Simulation summary

Formula, System, Theory, Remark, Result
"(P, N) co-doped anatase TiO2 (1 P_Ti + 1 N_O in 8 f.u.)", "lowest arrangement found, stress-free, space group P1, the ideal anatase cell's axes a ≤ b", PBEsol on r2SCAN+rVV10 geometries, not checked against measurements, average a-axis dynamical effective charge of oxygen -2.99 e; mean Born charge of oxygen in the b direction -2.86 e; mean O Born charge Z* parallel to the c axis -2.60 e; average a-axis dynamical effective charge of nitrogen -4.17 e; mean Born charge of nitrogen in the b direction -1.19 e; mean N Born charge Z* parallel to the c axis -3.25 e
"SiHCl* on ScSi(010) (Sc/Si termination, cell with c < a < b)", -, rev-vdW-DF2, "this method missed its lab check; some starts fell apart, so it may be short-lived", "E_form (ref. SiH4(g), HCl(g), H2(g)) -1.65 eV"
gaseous BMe2(OAc), name: (acetato)dimethylborane, CCSD(T)//ωB97X-D3(BJ), not checked against measurements; the ion is at best metastable; a dipole-bound anion wouldn't show in this basis, AEA -0.30 eV
β-gallium(III) oxide, "Sr substitutional on Ga, in its lowest form at each charge", DFT (r2SCAN), not checked against measurements, "lowest principal value of the force dipole tensor at defect charge q = -1, Fermi level at the top of the valence band (positive when it dilates the crystal) 17.4 eV; median eigenvalue of P_ij for q = -1 and E_F = E_v (positive = lattice expansion) 19.8 eV; largest elastic dipole eigenvalue at charge -1, Fermi energy at the valence-band maximum (positive if the lattice expands) 24.4 eV"
isolated neutral C–Re atom pair, "lowest electronic state found, relative to the separate atoms", scalar-relativistic PBE0, "not checked against measurements; lacks spin-orbit coupling, which matters here", V(r = 1.4 Å) -2.630 eV; V(r = 1.5 Å) -4.691 eV
Si(001)–SiO2 interface, O atom (bonded to 2 Si at 1.63 to 1.67 Å with an angle of 135°; 2.4 Å from the defect's centre; 0.4 Å into the Si from the interface) at an O vacancy (charge 0; 1.4 Å into the amorphous SiO2 from the interface) in a stack, r2SCAN ΔSCF on HSE06 geometries, atoms' shifts narrowly missed their lab check; one small model of the interface; includes this model's interface dipole, O 1s core-level shift with respect to the mean binding energy in the interior of a-SiO2 without the defect -1.46 eV
clean TiN(100), "F atom (bonded to Ti of the surface; one of 2 alike) of reacted F2 (split into 2 × F (on Ti)), coverage 0.86 per nm²", r2SCAN ΔSCF on r2SCAN+rVV10 geometries, "its lab check passed, but had no case like this; other products may be lower", Fermi-referenced F 1s XPS binding energy calibrated to a single measured peak 683.89 eV
clean Si(001)-2×1, "band of the Si-H stretch of SiH2 bonded to C and Si (2 modes per cell) at the reacting site after the step SiH3CH3(g) → SiH2CH3* + H* (at the two atoms of one dimer (bare Si and bare Si)), 2.4 nm² cell", rev-vdW-DF2, the product may have lower forms, mean length of the bonds involved in the stretch 1.501 Å
gaseous PdI2⁻, anion of: palladium diiodide, ωB97M-V//ωB97X-D3(BJ), -, spin multiplicity of the ground state 2
reaction Cu(cyclo[CH2CH2CHCHCH2CHCHCH])(hfac)* → Cu(hfac)* + cyclo[CH2CH2CHCHCH2CHCHCH]* on Cu(111), hfac: hexafluoroacetylacetonate, optB88-vdW//rev-vdW-DF2, "the same calculation in rev-vdW-DF2 missed its lab check; no saddle, as the path falls straight to the products; the top lies below the separated reactants or products", ΔE_max of the proposed path vs. adsorbed reactant 0.09 eV
isolated neutral P–La atom pair, "lowest electronic state found, relative to the separate atoms", scalar-relativistic LDA, not checked against measurements, V(r = 2 Å) -3.606 eV; V(r = 2.2 Å) -5.021 eV
amorphous InGaZnO4 with 6.9 OH groups/nm², "C atom (bonded to H, 2 C and Mg; C-C 1.42 Å, C-Mg 2.34 Å; one of 5 alike) of intact adsorbed MgCp2, coverage 0.86 per nm²", r2SCAN ΔSCF on r2SCAN+rVV10 geometries, "not checked against measurements; one small patch, and a learned potential made the glass; the surface is metastable, as it has a lower form; partly dissociated, with a bond stretched by over 18%; a bond of the surface opens", "ΔBE(C 1s) vs. C bonded to H, 2 C and Mg in MgCp2(g) -1.43 eV; initial-state part of the C 1s shift (relative to C bonded to H, 2 C and Mg in gaseous MgCp2) -0.52 eV; final-state (screening) part of the C 1s shift (relative to C bonded to H, 2 C and Mg in gaseous MgCp2) -0.91 eV"